Calculated properties

crystal, space group, system, functional, remark, result
O16Pb3Sn9, "C222, #21", -, MACE-MPA-0 (machine-learned potential), -, enthalpy of formation -1.36 eV/atom
monoclinic GaInO3, -, "(100) face, thickness t = 19.1 Å", PBE0@PBE, -, CBM depth below vacuum 4.20 eV
O5S3W4, "Cm, #8", "two-dimensional (2D) nanosheet, 2L", r2SCAN+rVV10, doubtful, ionization potential 4.92 eV
Mg3SSe2, "P-3m1, #164", -, r²SCAN, -, theoretical largest energy gap near the Fermi level 2.549 eV; theoretical highest occupied to lowest unoccupied eigenvalue gap 2.549 eV
SrAl2Si2, P-3m1, "Cd substituting for Al, 1 in 12", DFT-LDA, -, DOS within ~0.4 eV of E_F 0.186 states/eV per atom
AlAs2Ga4P3, "Cm, #8", "V_{P}^{×} (next to 2 Al and 2 Ga), 30-atom supercell, elemental reference states", GGA-PBE, -, formation energy E_f 3.72 eV
kotoite-type B2Mg3O6, -, -, HSE06@PBE, -, theoretical largest energy gap near the Fermi level 7.286 eV; theoretical highest occupied to lowest unoccupied eigenvalue gap 7.286 eV
AlN, "F-43m, #216", "Ge_{N}, on 1 of 16 sublattice sites", GGA-PBEsol, -, net spin magnetization integrated over the cell 0.999 μ_B; maximum spin magnetic moment on a single atom 0.283 μ_B